Calculated properties

Q: What does HSE give for Sc on Zr's site next to Ta on Zr's site in monoclinic ZrO2 (space group P21/c) (charge -1, spin 1/2, about C1 symmetry, nucleus: Zr with 7 O at 2.05 to 2.28 Å, 3.45 Å from the atom with the most spin) (remark: hardly checked against measurements for such a metal; the isotropic part is numerically unsure by about 3 MHz; the isotropic part lacks core polarization)?
A: The isotropic ⁹¹Zr HFCC is -11.7 MHz.

Q: What does PBEsol on HSE06 geometries give for Hf-site W adjacent to a vacant Zr site (WHf–VZr) in HfZrO₄ (HZO) (space group Pc) (polar orthorhombic phase, Hf and Zr in alternate (001) planes, charge -3, spin 1/2, about C1 symmetry, nucleus: Zr with 7 O at 2.03 to 2.26 Å, 3.75 Å from the atom with the most spin) (remark: hardly checked against measurements for such a metal; the isotropic part is numerically unsure by about 3 MHz; the isotropic part lacks core polarization)?
A: The isotropic ⁹¹Zr HFCC is -7.47 MHz.

Q: What does HSE give for Si-site P adjacent to a vacant Zr site (PSi–VZr) in zircon-type ZrSiO₄ (charge 0, spin 1/2, about C1 symmetry, nucleus: Zr with 8 O at 1.97 to 2.38 Å, 2.38 Å from the atom with the most spin) (remark: this charge is never the stable one; the isotropic part is numerically unsure by about 3 MHz; the isotropic part lacks core polarization)?
A: The isotropic ⁹¹Zr HFCC is 7.43 MHz.